According to ωB97M-V//ωB97X-D3(BJ), gas-phase fragmentation of the InBr3⁻ anion to Br⁻ and neutral InBr2 (remark: not checked against measurements) has a ΔE_diss(0 K) of 2.30 eV. At the ωB97M-V//ωB97X-D3(BJ) level, the gas-phase dissociation WO2(OMe)⁺ → WO(OMe) + O⁺ (remark: not checked against measurements) shows a ΔE_diss(0 K) of 12.08 eV. At the ωB97M-V//ωB97X-D3(BJ) level, the gas-phase dissociation As(tBu)⁻ → As + tBu⁻ (remark: not checked against measurements) shows a ΔE_diss(0 K) of 3.12 eV. At the ωB97M-V//ωB97X-D3(BJ) level, the gas-phase fragmentation of SnH2I⁺ to H⁺ and neutral SnHI (remark: not checked against measurements) shows a ΔE_diss(0 K) of 7.54 eV. According to ωB97M-V//ωB97X-D3(BJ), GeF(NH2)3⁺ → Ge(NH2)3⁺ + F (gas phase) (remark: not checked against measurements) has a ΔE_diss(0 K) of 2.45 eV. At the ωB97M-V//ωB97X-D3(BJ) level, the gas-phase dissociation Hf(MeCp)2Me(OMe)⁻ → Hf(MeCp)2Me + OCH3⁻ (remark: not checked against measurements; more diffuse functions might bind the anion more; the ion is at best metastable) shows a ΔE_diss(0 K) of 2.79 eV. According to ωB97M-V//ωB97X-D3(BJ), the gas-phase dissociation Cr(OH)2⁺ → Cr(OH) + OH⁺ (remark: not checked against measurements) has a ΔE_diss(0 K) of 8.97 eV. At the ωB97M-V//ωB97X-D3(BJ) level, the gas-phase dissociation EtCHO⁺ → C2H5 + HCO⁺ (parent molecule: propanal) (remark: not checked against measurements) shows a ΔE_diss(0 K) of 1.89 eV.